Calculated properties

According to PBEsol, TaPt in #51 has a mass per unit volume of 19.58 g cm⁻³, a decomposition energy (negative if stable) of 18 meV/atom and a N(E$_{F}$) of 0.79 per eV per atom.
At the r2SCAN level, the (011) NaLaMgTeO$_{6}$ surface in #4 shows a surface energy of 1.13 J m-2.
At the HSE06 level, KScTe2 in R-3m shows a computed bandgap energy of 1.61 eV.
According to HSE06, Ba$_{3}$SnMo$_{4}$O$_{16}$ in #5 has a computed bandgap energy of 4.08 eV.
According to r2SCAN, Ba$_{3}$SnO$_{5}$ in #5 has a mass per unit volume of 6.37 g cm⁻³ and a cohesive energy E$_{c}$ of 5.26 eV atom⁻¹.
At the r2SCAN level, Y4Ir2N in Fd-3m shows an enthalpy of formation of -1.04 eV atom⁻¹.
At the r2SCAN+U level, the (101) Ni$_{8}$Cr$_{2}$O$_{11}$ surface in #2 shows an E$_{vac}$ − E$_{VBM}$ of 5.13 eV.
At the r2SCAN level, the (11$\bar{1}$) Mo$_{15}$N$_{16}$ surface in #8 shows a surface energy of 2.33 J m-2.
Experimentally, Y2O3 (Ia-3) has a shear modulus of 65 GPa and a Young's modulus of 173 GPa (polycrystal, 293 K). At the r2SCAN level, Y$_{2}$O$_{3}$ in #224 shows a shear modulus of 71 GPa and a Young's modulus of 184 GPa.
At the r2SCAN level, PrAcAl$_{2}$O$_{6}$ in #225 shows an atomic volume of 11.1 Å³ per atom.
According to r2SCAN, La4FeGa3O12 in P-1 has a largest atom-resolved magnetic moment of 3.89 Bohr magnetons, a magnetization of 0.00 T and an energy of the lowest non-ferromagnetic order relative to the ferromagnetic state of -17 meV per magnetic atom.
At the r2SCAN level, PdCu$_{2}$Be$_{3}$ in #164 shows an atomic volume of 10.2 Å³ per atom.
According to r2SCAN, La$_{2}$TmRu$_{2}$ in #139 (remark: 4f moments left out) has a total magnetic moment per atom of 0.00 Bohr magnetons per atom.
At the r2SCAN level, Ni$_{3}$GaTe$_{2}$ in #194 shows a total magnetic moment per atom of 0.02 Bohr magnetons per atom.
At the r2SCAN level, ScZrC in #59 shows an enthalpy of formation of -0.66 eV atom⁻¹.
At the r2SCAN level, BiFeCl$_{4}$ in #12 shows a bulk modulus B$_{0}$ of 12 GPa.
At the r2SCAN level, ordered TiGe$_{0.125}$Si$_{0.875}$ in #2 shows a bulk modulus B$_{0}$ of 152 GPa.
According to r2SCAN+rVV10, the neutral cadmium vacancy in Cd$_{2}$I$_{3}$ in #164 (Cd-rich) has an E$_{form}$ of 0.83 eV.
According to r2SCAN, with faces that a learned potential relaxed and DFT didn't, Er$_{2}$RuSn$_{2}$SiTe in #129 has an E$_{form}$ of a 5 nm particle from MLFF-relaxed slabs not re-relaxed in DFT of -0.682 eV atom⁻¹.
According to r2SCAN+rVV10, K$_{5}$TlBi$_{4}$Se$_{2}$S$_{8}$ in #166 has an enthalpy of formation of -0.91 eV atom⁻¹.
According to r2SCAN+rVV10, RbSr$_{5}$Cr$_{8}$P$_{8}$ in #123 has a computed bandgap energy of 0.00 eV.
According to r2SCAN, AlGe8 in C2/m has a mass per unit volume of 4.94 g cm⁻³, a cohesive energy E$_{c}$ of 3.82 eV atom⁻¹ and a N(E$_{F}$) of 0.026 per eV per atom.
According to r2SCAN, Na$_{3}$Ga$_{3}$W$_{2}$O$_{12}$ in #230 (element: Na) has a sodium binding energy (weakest-bound atom) of 5.42 eV, an extraction voltage of the most weakly bound Na atom of 5.42 V, an effective volume of the most weakly bound Na atom of -3.7 Å3, a ΔM$_{tot}$ of the cell on removal of one Na atom of 1 Bohr magnetons and a potential at which sodium deinsertion begins of 5.42 V.
According to r2SCAN, Ta$_{2}$WC$_{3}$ in #187 has a total magnetic moment per atom of 0.00 Bohr magnetons per atom.
At the r2SCAN+rVV10 level, GdSeI in #59 shows an exfoliation energy (E$_{exf}$) of 12.2 meV/Å^2.
According to r2SCAN, NaTa7Nb2C9 in P2/m has a total magnetic moment per atom of 0.00 Bohr magnetons per atom.
At the RPA on RPBE's orbitals, for r2SCAN+rVV10's lowest face level, tetragonal MoGe$_{2}$ shows an E$_{surf}$ (RPA) of 1.92 J m-2.
According to r2SCAN, CaNiO$_{3}$ in #62 has an enthalpy of formation of -1.83 eV atom⁻¹.
At the r2SCAN level, the (001) Cu$_{2}$NiSiTe$_{4}$ surface in #121 shows a surface energy of 0.38 J m-2.
At the r2SCAN level, L21 Ru$_{2}$ZrSn shows a total magnetic moment per atom of 0.00 Bohr magnetons per atom.
According to r2SCAN+U+rVV10, Mn3(SeO3)4 in P-1 has a bulk modulus B$_{0}$ of 29 GPa.
According to HSE06, La$_{4}$Ga$_{6}$O$_{15}$ in #46 has a computed bandgap energy of 4.78 eV.